First-principles data

Within LDA, the (100) facet of TiCoNiSi6 (#107) (7.2 Å film) is found to have a surface energy per unit area of 1.8 J/m². Within MACE-MPA-0+D3(BJ) (machine-learned potential), a neutral O vacancy (V_O) (next to 1 Ge, 1 Si and 1 Sn) in ordered Sn0.25Ge0.5Si0.25O2 (#35) (24-atom cell, from the pure elements) is found to have a defect formation enthalpy ΔHf of 4.5 eV. Within HSEsol, a Sn-on-As substitution (Sn_As) in WZ aluminum arsenide (1 in 18) (remark: doubtful) is found to have a M_tot per cell of 1 μ_B. The (11-20) facet of WC-type molybdenum phosphide (9.6 Å film) was studied in PBEsol, where its surface energy per unit area equals 2.7 J/m². A (0001) surface slab of silicon nitride (Si3N4) (about 7 Å thick) was studied in HSE06@PBE, where its calculated energy band gap equals 3.3 eV. The (11-20) surface of SnGe (P63mc) (8.6 Å film, hydrogen-capped) was studied in PBEsol, where its EA equals 3.5 eV. A Zr-on-Lu substitution (Zr_Lu) in B2 LuAu (#221) (12.5% Zr) was studied in WC, where its density of states N(E) averaged over approximately EF ± 0.4 eV equals 0.699 states/eV per atom. The (100) facet of PbSn4SeTe4 (#107) (6.8 Å film) was studied in PET-MAD-S 1.6 (machine-learned potential), where its surface energy per unit area equals 0.4 J/m². 2H-SnS2 (P-3m1) was studied in PBE+D3(BJ), where its atomic volume equals 23 A^3/atom. Within PBEsol, Ti4Fe5CoGa2 (#38) (remark: doubtful: it includes the strain energy of another functional's geometry) is found to have an enthalpy of formation of -0.4 eV per atom. Mg3SnSi2N6 (#157) was studied in PET-OMat-S+D3(BJ) (machine-learned potential), where its K0 equals 146 GPa. Within r²SCAN+D4, Cd6MgHg5S6Te6 (#157) (remark: doubtful: it includes the strain energy of another functional's geometry) is found to have an energy of mixing ΔE_mix (reference states: CdHgSTe and CdMgSTe, both in space group P3m1) of 17.24 meV/atom. The (11-20) facet of ordered Cd0.5Zn0.5S (#156) (3.9 Å film) was studied in WC, where its VBM depth below vacuum equals 6.2 eV. Within PBEsol, neutral O in an interstitial position (O_i) in NaBi (#123) (32-atom cell, Bi-rich) is found to have a defect formation enthalpy ΔHf of -2.1 eV. Cu3Cd3P4 (#215) was studied in LDA, where its density of states N(E) averaged over approximately EF ± 0.4 eV equals 0.448 states/eV per atom. Within PBEsol, the (001) facet of ordered Ge0.5Si0.5O2 (#4) (21.1 Å film) is found to have an EA of 5.3 eV. Within PBE+D4, the (10-10) facet of 6H-zinc sulfide (10.9 Å film) is found to have a VBM depth below vacuum of 5.1 eV. Experimentally, ZnS (phase not stated) has an ionisation energy of 7.5 eV. Within LDA, a 2D form of Janus PtSSe (#156) (1 layer) (remark: doubtful) is found to have an EA of 5.0 eV. Within PBE, the (110) facet of B2 ScAg (4.9 Å film) is found to have a density of states N(E) averaged over approximately EF ± 0.2 eV of 1.263 states/eV per atom. BiSb3Se2Te4 (#8) was studied in PBE+D3(BJ), where its lattice parameter a equals 7.310 angstrom, its b equals 4.219 angstrom and its cell length c equals 19.71 angstrom. Hf2TiCN2 (#156) was studied in PBEsol, where its density of states N(E) averaged over approximately EF ± 0.4 eV equals 0.284 states/eV per atom. The (111) surface of vacancy-ordered double perovskite Rb2TiCl6 (Fm-3m) (17.7 Å film) was studied in PBEsol (remark: doubtful: it includes the strain energy of another functional's geometry), where its surface energy per unit area equals 0.1 J/m². Within r²SCAN+D3(BJ), a 2D form of SnCuO2 (#99) (1 layer) is found to have a cleaving energy of 0.3 J/m². Within LDA, HfTi2Ta2NbN6 (#25) (remark: doubtful: it includes the strain energy of another functional's geometry) is found to have an energy of mixing ΔE_mix (reference states: HfTi2Nb3N6 and HfTi2Ta3N6, both in space group Pmm2) of -1.047 meV/atom.